First-principles data

Task: estimate the r²SCAN result for hexagonal Zr₃Ti₂Zn₃ [P6₃/mcm].
Answer: ρ 6.53 g/cm³, energy relative to competing phases 42 meV/atom, cohesive energy 4.06 eV per atom and density of states at the Fermi energy 0.84 per eV per atom

Task: estimate the r²SCAN result for LaBiCu2S4 [P21].
Answer: net magnetic moment μ 0.0 μ_B/atom

Task: estimate the r²SCAN result for Zn4GaAsS4 [I-4].
Answer: K0 72 GPa

Task: estimate the r²SCAN result for rhombohedral Na₂Ge₃As₂O₁₂ [R3̄].
Answer: ρ 5.20 g/cm³, energy relative to competing phases 74 meV/atom and cohesive energy 4.47 eV per atom

Q: What does r²SCAN give for hexagonal YMnCo₄ [P6/mmm]?
A: The ρ is 7.33 g/cm³, the cohesive energy is 4.48 eV per atom and the density of states at the Fermi energy is 0.65 per eV per atom.

Task: estimate the HSE06 result for monoclinic RaS₂O₇ [C2/c].
Answer: calculated band gap Eg 6.8 eV

Task: estimate the r²SCAN result for tetragonal YTiCu₂In [P4₂/mnm] (no spin).
Answer: mean atomic volume 18 Å3/atom

Task: estimate the r2SCAN+rVV10 result for tetragonal LaMnGeF [P4/nmm].
Answer: ρ 6.42 g/cm³, cohesive energy 5.16 eV per atom and density of states at the Fermi energy 0.05 per eV per atom